{"compound": "BN", "space_group": "F-43m", "system": "-1.5% biaxial strain in the (001) plane", "method": "PBEsol on HSE06 bands + spin-orbit coupling", "remark": "doubtful", "hole mobility μ⊥ at 300 K (perpendicular to the strain plane) [cm²/Vs]": 642.6, "measured": "BN (cubic, F-43m): hole mobility = 500 cm²/(V s) (5e+18 carriers per cm³, Hall mobility, p-type)"}